Simulation summary

| compound | space group | system | method | remark | energy relative to the C2 order [meV/atom] |
|---|---|---|---|---|---|
| triclinic ordered LiAlSe0.5S1.5 | P1 | ordered, space group P1, 58% unlike pairs | BLYP | doubtful: it includes the strain energy of another functional's geometry | 75.74 |
| orthorhombic ordered Cd0.75Zn0.25Te0.5Se0.5 | Fmm2 | ordered, space group P1, 67% unlike pairs | vdW-DF | doubtful: it includes the strain energy of another functional's geometry | 6.377 |
| orthorhombic MgLi2SiS2Se2 | Fmm2 | - | DFT (LDA) | doubtful: it includes the strain energy of another functional's geometry | 5.121 |
| triclinic ordered AgGaS0.5Te1.5 | P1 | ordered, space group P1, 58% unlike pairs | DFT-r2SCAN | - | 54.47 |
| monoclinic Li2PbSnS2Se2 | P2 | ordered, space group P2, 44% unlike pairs | DFT-HSE06 | - | 5.593 |
| orthorhombic ordered Mg0.5Cd0.5Te0.25Se0.75 | Fmm2 | - | r²SCAN+D3(BJ)-ATM | doubtful: it includes the strain energy of another functional's geometry | 0.817 |
| triclinic As2SO2 | P1 | ordered, space group P1, 44% unlike pairs | SCAN | doubtful: it includes the strain energy of another functional's geometry | -22.42 |
| orthorhombic ordered HgSnAs0.5Sb1.5 | Fmm2 | - | DFT-HSE06 | doubtful: it includes the strain energy of another functional's geometry | 17.51 |